Computed values

Crystal  Space group  Case  Method  Remark  Result
PdTeI$_{2}$  P2$_{1}$/m  -  r2SCAN+D3(BJ)  -  formation enthalpy -0.45 eV per atom
TiRuAl2  F-43m  neutral Ti-on-Ru antisite, 32-atom cell  r²SCAN  -  mean outward relaxation of the nearest neighbours around the defect 0.037 angstrom; maximum host-atom displacement 0.056 angstrom
Ti$_{2}$Hf$_{2}$P$_{5}$  C2/m  -  MS-B86bl  -  calculated E$_{gap}$ 0.00 eV
(0 1 0) Al$_{5}$Pd$_{2}$Ba surface  Immm  d$_{slab}$ = 7.3 Å  r2SCAN+SOC  -  density of states within about 0.2 eV of the Fermi energy 0.610 states/eV per atom
Fe$_{8}$CrGe$_{3}$  C2  near configuration  GGA-PBEsol  -  density of states within about 0.4 eV of the Fermi energy 0.960 states/eV per atom; spin polarization near the Fermi level -9.68 %; net μ$_{spin}$ per cell 32.56 μB; highest spin moment of any atom 2.132 μB; defect pairing energy (negative when pairing is favourable) -0.047 eV
L12 FeNi$_{3}$  Pm$\bar{3}$m  manganese substituting for nickel, site fraction 1/24  BEEF-vdW  doubtful: it includes the strain energy of another functional's geometry  substitutional energy 0.27 eV
Zn$_{3}$Hg$_{4}$CdTe$_{8}$  Cmm2  neutral interstitial mercury, calculated in a cell of 32 atoms  r²SCAN  -  maximum host-atom displacement 0.322 angstrom
BC8 Si  -  substitutional zinc dopant, site fraction 1/64  GGA-PBEsol  -  calculated energy of the lowest unoccupied state relative to the highest occupied state 0.000 eV
Cr$_{3}$Ge  Pm$\bar{3}$n  gold substituting for chromium, site fraction 1/24  HSE  -  substitutional energy 2.03 eV
AgS$_{2}$  Fmmm  isolated sheet, layer count 3  rVV10  -  energy of cleavage 0.43 J/m^2
(1 1 0) SnPb$_{3}$S$_{2}$Se$_{2}$ surface  P4/mmm  d$_{slab}$ = 6.0 Å  HSE  -  calculated E$_{gap}$ 1.99 eV
(0 1 0) NiPt$_{3}$RhW surface  Cmcm  d$_{slab}$ = 14.0 Å  HSE  -  calculated E$_{gap}$ 0.00 eV
(1 1 0) inverse Heusler CoFe$_{2}$Ge surface  -  d$_{slab}$ = 8.0 Å  GGA-PBEsol  -  surface formation energy 2.21 J/m^2
ZnAg$_{2}$Ca$_{3}$  Cmmm  neutral hydrogen interstitial defect, vs. pure elements, 24 atoms/cell  SG4  doubtful: it includes the strain energy of another functional's geometry  formation energy -0.34 eV
(11$\bar{2}$0) GaZnAg surface  P3m1  d$_{slab}$ = 7.3 Å  r²SCAN  -  mean nearest-neighbour distance 2.643 angstrom; z$_{max}$ − z$_{min}$ of the slab's atomic positions 5.715 angstrom; minimum distance between any two atoms 2.597 angstrom
Mo$_{4}$W$_{4}$Nb$_{3}$  -  (100) slab, ~14 Å thick, indexed on the ordered crystal's axes, outermost W replaced by Al  r²SCAN  -  density of states within about 0.2 eV of the Fermi energy 0.648 states/eV per atom
LiPtLa$_{2}$Mg$_{4}$  Pm  -  r²SCAN  -  density of states within about 0.4 eV of the Fermi energy 0.604 states/eV per atom
CrCoMgS$_{4}$  Imma  phosphorus substituting for sulfur (next to 2 Co, 1 Cr and 1 Mg), site fraction 1/16  GGA-PBEsol  -  calculated energy of the lowest unoccupied state relative to the highest occupied state 0.036 eV
Nb$_{2}$SrBa$_{3}$O$_{9}$  P$\bar{3}$m1  -  PBE0  -  calculated largest gap near E$_{F}$ 5.211 eV; calculated energy of the lowest unoccupied state relative to the highest occupied state 5.211 eV
Al$_{2}$Ti  I4/mmm  neutral titanium on the aluminum site, calculated in a cell of 27 atoms  r²SCAN  -  density of states within about 0.4 eV of the Fermi energy 0.582 states/eV per atom
V$_{2}$Ti$_{2}$C$_{3}$  C2/m  -  r²SCAN  -  formation enthalpy -0.87 eV per atom
LiNa$_{4}$I$_{5}$  Immm  neutral iodine monovacancy (site 3 of 3), calculated in a cell of 50 atoms  GGA-PBEsol  -  net μ$_{spin}$ per cell 1 μB; highest spin moment of any atom 0.036 μB
Al$_{3}$NiRhRu  P4mm  gallium substituting for aluminum (next to 6 Al, 4 Ni and 4 Ru), site fraction 1/12  HISS  -  density of states within about 0.4 eV of the Fermi energy 0.170 states/eV per atom
(1 0 0) PdCo$_{3}$ surface  I4/mmm  d$_{slab}$ = 7.2 Å  LDA  -  net spin moment 1.45 μB/atom
HgKRbTe  F$\bar{4}$3m  barium substituting for potassium, site fraction 1/8  HSE  -  calculated largest gap near E$_{F}$ 2.170 eV; highest spin moment of any atom 0.061 μB
(1 1 0) L21 AlCo$_{2}$Mn surface  -  d$_{slab}$ = 4.0 Å  r²SCAN  doubtful  work function Φ 4.70 eV
Nb$_{4}$Ta$_{3}$  I4/mmm  tungsten substituting for tantalum (site 1 of 2), site fraction 1/15  r²SCAN  -  substitutional energy -0.08 eV
(0 0 1) AlCo surface  P2$_{1}$3  d$_{slab}$ = 4.5 Å  GGA-PBEsol  -  density of states within about 0.2 eV of the Fermi energy 0.671 states/eV per atom
ZrRa$_{2}$O$_{4}$  I4/mmm  -  r²SCAN  -  formation enthalpy -3.27 eV per atom
Cu$_{3}$SbS$_{4}$  P$\bar{4}$3m  arsenic substituting for sulfur, 6.25% As substitution  GGA-PBEsol  -  density of states within about 0.4 eV of the Fermi energy 0.398 states/eV per atom
(1 1 0) GaNiFe$_{2}$ surface  F$\bar{4}$3m  d$_{slab}$ = 8.0 Å  r²SCAN  -  mean nearest-neighbour distance 2.429 angstrom; z$_{max}$ − z$_{min}$ of the slab's atomic positions 6.352 angstrom; minimum distance between any two atoms 2.405 angstrom
Cd3STe2  P3m1  (11-20) surface, 11.1 Å film  HISS  -  valence band maximum below the vacuum level 6.13 eV